Q: What does DD-r2SCAN give for the (P_Si + v_Si) complex in zincblende Si0.5Ge0.5 (atomically ordered alloy, net magnetization 0 μB/cell (q = +1), 1 μB/cell (q = 0)) (remark: the same atoms are lower as another defect; the spin is unsure)?
A: The total mass-weighted distortion ΔQ (+1/0) is 4.08 amu^½ Å and the largest atom displacement on changing charge state, +1/0 is 0.23 angstrom.

Task: estimate the HSE06 hybrid DFT result for interstitial O near the interface of SiO2 on Si3N4 (1.5 Å into the amorphous Si3N4 from interface 2, bonded to 3 Si at charge +2, bonded to 2 Si at charge -2) (remark: one site in one model; a metastable level; the defect moves or rebonds away from this site; its depth differs with its charge; this method missed its lab check; includes rebonding).
Answer: mass-weighted distortion ΔQ (0/-1) 17.0 amu^½ Å

Q: What does r2SCAN meta-GGA give for the Na_Ga defect in β-Ga2O3 (Ga sublattice position coordinated by 6 O atoms, mean separation 2.00 Å, total spin magnetization 2 μB (charge state +2), 1 μB (charge state +1)) (remark: one charge would lose its carrier to a band)?
A: The total mass-weighted distortion ΔQ (+2/+1) is 1.97 amu^½ Å and the largest atom displacement on changing charge state, +2/+1 is 0.16 angstrom.

Task: estimate the HSE06 hybrid DFT result for H_i near the SiO2/Si0.5Ge0.5(001) interface, Si0.5Ge0.5 coherently strained to Si (within amorphous SiO2, 0.6 Å off interface 1, attached to 2 Si in charge state q = +1, to 1 Si in charge state q = -1) (remark: one site in one model; its rebonding leaves an atom further out short of a bond; this method missed its lab check; includes rebonding).
Answer: mass-weighted distortion ΔQ (+1/-1) 7.8 amu^½ Å

Q: What does HSE06 hybrid DFT give for Re on Sn's site in rutile SnO2 (P42/mnm) (net spin 2 μB at charge +1 and 3 μB at charge 0)?
A: The total mass-weighted distortion ΔQ (+1/0) is 1.32 amu^½ Å and the largest atom displacement on changing charge state, +1/0 is 0.09 angstrom.

Task: estimate the DD-r2SCAN result for the Ni_i defect in monoclinic HfO2 (P2_1/c) (spin-polarized, total moment 0 μB at charge state +2 and 1 μB at charge state +1).
Answer: total mass-weighted distortion ΔQ (+2/+1) 2.14 amu^½ Å and largest atom displacement on changing charge state, +2/+1 0.14 angstrom

Q: What does HISS give for the (Mg_Si + P_C) complex in 4H-SiC (P6_3mc) (on the quasi-cubic site of C and the quasi-cubic site of Si, net spin 3 μB at charge +2 and 2 μB at charge +1) (remark: the spin is unsure)?
A: The total mass-weighted distortion ΔQ (+2/+1) is 0.97 amu^½ Å and the largest atom displacement on changing charge state, +2/+1 is 0.08 angstrom.

Q: What does HSE06 hybrid DFT give for the P_O defect in wurtzite ZnO (total magnetization (μB): 0 for q = +5, 1 for q = +4, metastable minimum for q = +5) (remark: it has rearranged away from the named sites; the same atoms are lower as another defect; one charge is never the lowest (negative U); an unsure charge correction)?
A: The total mass-weighted distortion ΔQ (+5/+4) is 5.94 amu^½ Å and the largest atom displacement on changing charge state, +5/+4 is 0.47 angstrom.

Q: What does HSE06 hybrid DFT give for an O vacancy near the interface of HfO2/SiO2 on Si(001) (model 2) (d = 3.7 Å on the amorphous HfO2 side of interface 3 (second SiO2/HfO2 interface), coordinated by 3 Hf) (remark: one site in one model; one charge is only metastable; a lower structure may be missing; this method missed its lab check; includes rebonding)?
A: The mass-weighted distortion ΔQ (+2/+1) is 10.5 amu^½ Å.

Task: estimate the r2SCAN meta-GGA result for the (O_i + O_i) complex in β-Si3N4 (P6_3/m) (spin-polarized, total moment 1 μB at charge state -1 and 0 μB at charge state -2).
Answer: total mass-weighted distortion ΔQ (-1/-2) 3.08 amu^½ Å and largest atom displacement on changing charge state, -1/-2 0.47 angstrom

Q: What does HSE06 hybrid DFT give for the H interstitial at Si3N4/polar GaN interfaces (5.0 Å inside the amorphous Si3N4 from interface 1, where it meets the Ga face (0001) of GaN, charge +1 geometry bonded to 1 N, charge -1 geometry bonded to 1 Si) (remark: one site in one model; one charge is only metastable; its depth differs with its charge; this method missed its lab check; includes rebonding)?
A: The mass-weighted distortion ΔQ (+1/0) is 6.1 amu^½ Å.

Q: What does HSE06 hybrid DFT give for the (B_Si + P_Si) complex in alpha-quartz SiO2 (P3_221) (total magnetization (μB): 1 for q = -1, 0 for q = -2, metastable minimum for q = -2) (remark: one charge is never the lowest (negative U); the pair isn't bound at some charges)?
A: The total mass-weighted distortion ΔQ (-1/-2) is 4.09 amu^½ Å and the largest atom displacement on changing charge state, -1/-2 is 0.59 angstrom.

Q: What does HSE06 hybrid DFT give for an In vacancy near the interface of Al2O3 on In-terminated InP(001) (0.2 Å into the InP from interface 1, the upper cation-terminated (001) face of InP against Al2O3, at a site bonded to 3 O + 2 P) (remark: one site in one model; the defect moves or rebonds away from this site; includes a wider rearrangement of the stack; not converged with the cell's size; this method missed its lab check; includes rebonding)?
A: The mass-weighted distortion ΔQ (+1/-3) is 32.9 amu^½ Å.

Q: What does HISS give for the (Al_C + H_i) complex in cubic diamond (C) (spin-polarized, total moment 0 μB at charge state 0 and 1 μB at charge state -1) (remark: the pair isn't bound at some charges)?
A: The total mass-weighted distortion ΔQ (0/-1) is 2.74 amu^½ Å and the largest atom displacement on changing charge state, 0/-1 is 1.09 angstrom.

Task: estimate the HISS result for the (Pt_Si + C_i) complex in diamond cubic Si (total magnetization (μB): 0 for q = 0, 1 for q = -1, metastable minimum for q = 0) (remark: the same atoms are lower as another defect).
Answer: total mass-weighted distortion ΔQ (0/-1) 3.82 amu^½ Å and largest atom displacement on changing charge state, 0/-1 0.25 angstrom

Task: estimate the HSE06 hybrid DFT result for the Zn_Hf defect in zircon-type HfSiO4 (spin-polarized, total moment 1 μB at charge state +1 and 0 μB at charge state 0) (remark: the same atoms are lower as another defect).
Answer: total mass-weighted distortion ΔQ (+1/0) 3.29 amu^½ Å and largest atom displacement on changing charge state, +1/0 0.23 angstrom

Task: estimate the r2SCAN meta-GGA result for the In_P defect in ZB InP (spin-polarized, total moment 0 μB at charge state +4 and 1 μB at charge state +3) (remark: one charge is never the lowest (negative U); one charge would lose its carrier to a band).
Answer: total mass-weighted distortion ΔQ (+4/+3) 17.81 amu^½ Å and largest atom displacement on changing charge state, +4/+3 1.61 angstrom

Task: estimate the r2SCAN meta-GGA result for Ir on Zr's site in monoclinic ZrO2 (P21/c) (net spin 1 μB at charge 0 and 0 μB at charge -1).
Answer: total mass-weighted distortion ΔQ (0/-1) 1.70 amu^½ Å and largest atom displacement on changing charge state, 0/-1 0.12 angstrom

Q: What does DD-r2SCAN give for the Mn_Ti defect in anatase TiO2 (I4_1/amd) (spin-polarized, total moment 4 μB at charge state -1 and 5 μB at charge state -2)?
A: The total mass-weighted distortion ΔQ (-1/-2) is 2.36 amu^½ Å and the largest atom displacement on changing charge state, -1/-2 is 0.28 angstrom.

Q: What does HISS give for the B_N defect in h-BN (P6_3/mmc) (spin-polarized, total moment 1 μB at charge state -1 and 0 μB at charge state -2)?
A: The total mass-weighted distortion ΔQ (-1/-2) is 3.09 amu^½ Å and the largest atom displacement on changing charge state, -1/-2 is 0.63 angstrom.

Task: estimate the HISS result for the (O_As + H_i) complex in zincblende GaAs (total magnetization (μB): 1 for q = +1, 0 for q = 0, metastable minimum for q = 0) (remark: one charge is never the lowest (negative U); it has rearranged away from the named sites).
Answer: total mass-weighted distortion ΔQ (+1/0) 9.76 amu^½ Å and largest atom displacement on changing charge state, +1/0 0.79 angstrom

Q: What does HSE06 hybrid DFT give for V_As near the Al2O3/As-terminated In0.5Ga0.5As(001) interface (In0.5Ga0.5As side of interface 1 (upper As-terminated (001) face, against Al2O3), 3.8 Å deep, coordinated by 2 Ga + 2 In) (remark: one site in one model; one charge is only metastable; the defect moves or rebonds away from this site; includes a wider rearrangement of the stack; not converged with the cell's size; this method missed its lab check; includes rebonding)?
A: The mass-weighted distortion ΔQ (-1/-3) is 39.9 amu^½ Å.

Q: What does HSE06 hybrid DFT give for aluminum on the indium site near the interface of a-Al2O3 on a-In3GaZn2O8 (site in the amorphous Al2O3 film, 0.1 Å off interface 1, CN = 5 (O)) (remark: one site in one model; involves a charge at which the stack's own anions bond to each other; this method missed its lab check; includes rebonding)?
A: The mass-weighted distortion ΔQ (+2/0) is 14.2 amu^½ Å.

Task: estimate the DD-r2SCAN result for Pd on In's site in bixbyite In2O3 (Ia-3) (on the In site with 6 O neighbours at a mean 2.18 Å, net spin 0 μB at charge +1 and 1 μB at charge 0).
Answer: total mass-weighted distortion ΔQ (+1/0) 2.22 amu^½ Å and largest atom displacement on changing charge state, +1/0 0.26 angstrom

Task: estimate the HISS result for Al on As's site in zinc-blende AlAs (F-43m) (net spin 2 μB at charge 0 and 1 μB at charge -1).
Answer: total mass-weighted distortion ΔQ (0/-1) 2.04 amu^½ Å and largest atom displacement on changing charge state, 0/-1 0.14 angstrom